Computed values

Calculations on the etch step (*O)3SiF + HF(g) + HF(g) → (*O)2SiF2 + *OH + HF(g) (HF breaking the Si-O back bond, with a second HF as the proton's relay) on (101) face of low cristobalite (SiO₂) bearing 4.9 F atoms per nm² (A_cell = 1.63 nm²) with HSE06-D3(BJ)//r2SCAN+rVV10 with a CCSD(T) cluster correction (remark: not checked against measurements) yield a total adsorption energy of the two co-adsorbed reactants (negative for exothermic adsorption) of -0.54 eV, an overall reaction energy (isolated reactants to isolated products) of 0.20 eV and an E(adsorbed products) − E(separated reactants) of -0.09 eV.
With rev-vdW-DF2//r2SCAN+rVV10, we obtain for the etch step (*Si)3SiH + HF(g) + HF(g) → (*Si)3SiF + HF(g) + H2(g) (HF replacing H, with a second HF as the proton's relay) on Si(111) with every top Si atom bearing a single H (1.15 nm² slab cell) (remark: not checked against measurements) a total adsorption energy of both molecules before reaction, negative if bound of -0.46 eV, an overall reaction energy, separated reactants to separated products of -0.98 eV, a reaction energy to the adsorbed products, referenced to the separated reactants, excluding desorption of -1.29 eV and an energy required to desorb both product molecules into the gas phase of 0.31 eV.